Simulation summary

Within rev-vdW-DF2, O in place of one Si atom 4.5 Å below the Si-terminated hexagonal MoSi2(10-11) surface (O relaxes off the site) (remark: this method missed its lab check on pure metals) is found to have a substitution energy (O taken from gaseous H2O minus H2, Si returned to solid Si) of 2.92 eV.
Within rev-vdW-DF2, tin substituted for one ruthenium atom 0.2 Å beneath the CsCl-type RuSi(110) surface terminated by both ruthenium and silicon (relaxed Sn position: off-site) (remark: this method missed its lab check on pure metals) is found to have a substitution energy (Sn taken from solid α-Sn, Ru returned to solid Ru) of 1.15 eV and a segregation energy (from the like site 4.2 Å deep, negative if this site is favored) of -3.62 eV.
O in place of one Si atom in the top plane of the Co/Si-terminated CoSi(100) surface (O relaxes off the site) was studied in r2SCAN+rVV10 on rescaled rev-vdW-DF2 geometries (remark: the same calculation in rev-vdW-DF2 missed its lab check on pure metals; the slab may have a lower magnetic state; the clean slab may be magnetic), where its substitution energy (O taken from gaseous H2O minus H2, Si returned to solid Si) equals 2.29 eV.
Within BEEF-vdW on rescaled rev-vdW-DF2 geometries, substitutional F at the Ni site 4.0 Å below the Ni/Si-terminated NiSi(111) surface (shortest axis b, longest axis c, fluorine relaxes out of the lattice site) (remark: the same calculation in rev-vdW-DF2 missed its lab check on pure metals) is found to have a substitution energy (F taken from gaseous HF minus ½ H2, Ni returned to ferromagnetic solid Ni) of 3.25 eV.
Within r2SCAN+rVV10 on rescaled rev-vdW-DF2 geometries, F substituting for one W atom in the first layer of the W(110) surface (relaxed F position: off-site) (remark: the same calculation in rev-vdW-DF2 missed its lab check on pure metals; metastable, as the impurity lies lower away from the site) is found to have a substitution energy (F taken from gaseous HF minus ½ H2, W returned to solid W) of 0.19 eV and a segregation energy (from the like site 4.4 Å deep, negative if this site is favored) of -4.73 eV.
Within RPBE on rescaled rev-vdW-DF2 geometries, W in place of one Ta atom 1.3 Å below the Al-terminated Al3Ta(110) surface (remark: the same calculation in rev-vdW-DF2 missed its lab check on pure metals) is found to have a substitution energy (W taken from solid W, Ta returned to solid Ta) of 0.70 eV and a segregation energy (from the like site 4.0 Å deep, negative if this site is favored) of 0.08 eV.
H_Ru in RuAl(100) (Al-terminated, site depth 1.3 Å) (H sits at the side of the vacancy, whose formation is included) was studied in BEEF-vdW on rescaled rev-vdW-DF2 geometries (remark: the same calculation in rev-vdW-DF2 missed its lab check on pure metals), where its substitution energy (H taken from gaseous ½ H2, Ru returned to solid Ru) equals 1.71 eV and its segregation energy (from the like site 4.3 Å deep, negative if this site is favored) equals -0.01 eV.
Mg in place of one Al atom 2.2 Å below the Al/Ir-terminated IrAl(110) surface was studied in RPBE on rescaled rev-vdW-DF2 geometries (remark: the same calculation in rev-vdW-DF2 missed its lab check on pure metals), where its substitution energy (Mg taken from solid Mg, Al returned to solid Al) equals 1.08 eV and its segregation energy (from the like site 4.4 Å deep, negative if this site is favored) equals 0.27 eV.
Within RPBE on rescaled rev-vdW-DF2 geometries, Ir(211) (stepped surface) with O on one top-plane Ir site (relaxed O position: off-site) (remark: the same calculation in rev-vdW-DF2 missed its lab check on pure metals) is found to have a substitution energy (O taken from gaseous H2O minus H2, Ir returned to solid Ir) of 0.76 eV and a segregation energy (from the like site 4.6 Å deep, negative if this site is favored) of -3.64 eV.
Within BEEF-vdW on rescaled rev-vdW-DF2 geometries, B in place of one Mo atom 1.4 Å below the Mo(100) surface (remark: the same calculation in rev-vdW-DF2 missed its lab check on pure metals; a whole plane shifted sideways, so it may depend on the slab's size) is found to have a substitution energy (B taken from gaseous BH3 minus 3/2 H2, Mo returned to solid Mo) of -0.27 eV and a segregation energy (from the like site 4.6 Å deep, negative if this site is favored) of -1.72 eV.
Ni_Pt in PtSi(011) (Si-terminated, site depth 4.0 Å) (axes chosen so that b < a < c) was studied in r2SCAN+rVV10 on rescaled rev-vdW-DF2 geometries (remark: the same calculation in rev-vdW-DF2 missed its lab check on pure metals), where its substitution energy (Ni taken from ferromagnetic solid Ni, Pt returned to solid Pt) equals 0.42 eV.
Cu substituting for one Rh atom 0.7 Å beneath the stepped Rh(211) surface was studied in r2SCAN+rVV10 on rescaled rev-vdW-DF2 geometries (remark: the same calculation in rev-vdW-DF2 missed its lab check on pure metals; the slab may have a lower magnetic state), where its substitution energy (Cu taken from solid Cu, Rh returned to solid Rh) equals -0.07 eV and its segregation energy (from the like site 4.5 Å deep, negative if this site is favored) equals -0.47 eV.